{"compound": "orthorhombic RuCoY", "space_group": "Imma, #74", "system": "(001) surface", "method": "r2SCAN", "E_vac − EF [eV]": 3.24}
{"compound": "trigonal Fe2Si", "space_group": "P-3m1, #164", "method": "r2SCAN", "formation enthalpy [eV per atom]": -0.21, "measured": "Fe2Si (phase not stated): formation enthalpy -77.9 kJ/mol, or -0.269 eV/atom"}
{"compound": "triclinic Co2GeO5", "space_group": "P-1, #2", "method": "r²SCAN+U", "atomic volume [A^3/atom]": 9.6}
{"compound": "Li2IrTeSe5", "space_group": "Pmn21", "method": "r2SCAN", "formation enthalpy [eV per atom]": -0.58}
{"compound": "monoclinic CrSc2ZnO6", "space_group": "P2_1/c, #14", "method": "r²SCAN+U", "atomic volume [A^3/atom]": 11.0}
{"compound": "RhSbTeO6", "space_group": "P31c", "method": "r²SCAN+rVV10", "atomic volume [A^3/atom]": 12.0}
{"compound": "triclinic Al3ZnO5", "space_group": "P-1, #2", "method": "r2SCAN", "atomic volume [A^3/atom]": 9.4}
{"compound": "monoclinic Fe2GeSi", "space_group": "P2_1, #4", "system": "double counting: fixed, bands: pbesol, kelvin: 600", "method": "PBEsol+DMFT at 600 K with a fixed double counting, paramagnetic", "paramagnetic DMFT band gap [eV]": 0.0, "DMFT mass renormalization": 1.81, "DMFT-calculated electronic heat capacity coefficient per f.u. [mJ/(mol K²)]": 20.9, "largest screened local moment along one axis from paramagnetic DMFT [μB]": 0.59, "largest instantaneous local magnetic moment along one axis from DMFT [μB]": 1.76}
{"compound": "cubic Cu3Lu5O12", "space_group": "I2_13, #199", "system": "(211) surface", "method": "r²SCAN+U", "γ_surf [J/m2]": 0.97}
{"compound": "rhombohedral Cs6O4N10", "space_group": "R-3c, #167", "system": "(11-23) surface", "method": "r²SCAN+rVV10", "remark": "perhaps lowered by a distortion", "γ_surf [J/m2]": 0.20}
{"compound": "tetragonal FeAgLaBaO5", "space_group": "P4/nmm, #129", "method": "r²SCAN+U", "ρ_calc [g/cc]": 6.64, "decomposition energy (negative if stable) [meV atom⁻¹]": 35, "density of states at the Fermi level [per eV per atom]": 0.05}
{"compound": "monoclinic CuAuO4Se", "space_group": "P2_1/c, #14", "method": "r²SCAN+rVV10", "ρ_calc [g/cc]": 6.85, "decomposition energy (negative if stable) [meV atom⁻¹]": 64, "atomisation energy per atom [eV per atom]": 3.72}